According to EV93, the (11-20) surface of Mg2Zn3Se2Te3 in R3m (4.3 Å film) has an E<sub>vac</sub> − E<sub>VBM</sub> of 5.2 eV.